DFT results

r2SCAN predicts that Zr6MoW3 (space group Amm2) has a mass density of 10.01 g/cm3, a mean nearest-neighbor separation of 2.834 angstrom, a lattice parameter a of 4.791 angstrom, a b of 4.791 angstrom, a length of lattice vector c of 17.28 angstrom and a mean radius of the first coordination shell around the zirconium site of 3.143 angstrom.

r2SCAN gives La₄Fe₂Zn₂BC (space group I4/mmm) a calculated electronic band gap of 0.00 eV.